Computed values

TiO2 [#180] by DFT (PBE) (remark: doubtful) -> average distance from each atom to its closest neighbor 1.822 angstrom, avg. NN distance at the Ti site (4 neighbors) 1.822 angstrom
ordered Hf1.5Zr1.5N2O3 [#8], uniaxial strain ∥ [010]: +3%, transverse dimensions constant by DFT (r2SCAN) -> average distance from each atom to its closest neighbor 2.094 angstrom, minimum distance from Hf to its nearest neighbors 1.989 angstrom, longest Hf bond length in the first coordination shell 2.292 angstrom
ordered In0.5Ga0.5S [#31], using the InGaSe2 cell parameters by DFT (PBEsol) -> average distance from each atom to its closest neighbor 2.420 angstrom, avg. NN distance at the S site (3 neighbors) 2.485 angstrom
Ti2NbC2N [I4mm], -4.5% uniaxial strain along [100], other dimensions held by DFT (PBEsol) -> average distance from each atom to its closest neighbor 2.100 angstrom, minimum distance from N to its nearest neighbors 2.104 angstrom, longest N bond length in the first coordination shell 2.218 angstrom
ordered NiP0.5As0.5 [#187], (0001) in-plane biaxial strain of +3%, no out-of-plane cell relaxation by DFT (PBEsol) -> average distance from each atom to its closest neighbor 2.398 angstrom, minimum distance from Ni to its nearest neighbors 2.382 angstrom, longest Ni bond length in the first coordination shell 2.531 angstrom
ZnSeO4 [#62], using the ZnSO4 cell parameters by DFT (PBE) -> average distance from each atom to its closest neighbor 1.719 angstrom, avg. NN distance at the Se site (4 neighbors) 1.669 angstrom
Bi2Te [#164], (0001) in-plane biaxial strain of +1.5%, no out-of-plane cell relaxation by DFT (PBE) -> average distance from each atom to its closest neighbor 3.154 angstrom, minimum distance from Bi to its nearest neighbors 3.107 angstrom, longest Bi bond length in the first coordination shell 3.530 angstrom
V2CSi [#166], using the Ta2CSi cell parameters by DFT (r2SCAN) -> average distance from each atom to its closest neighbor 2.286 angstrom, avg. NN distance at the V site (3 neighbors) 2.080 angstrom